- Ag16Mg8Ga7SbF56 (C2/m, monoclinic): r2SCAN volume per atom 13.1 A^3/atom
- Mn2Ge3O8 (C2/m, monoclinic): r2SCAN volume per atom 10.7 A^3/atom
- YMgZn17 (R3m, rhombohedral): r²SCAN+rVV10 volume per atom 15.1 A^3/atom
- K3AuTe (Cmcm, orthorhombic): r2SCAN volume per atom 40.0 A^3/atom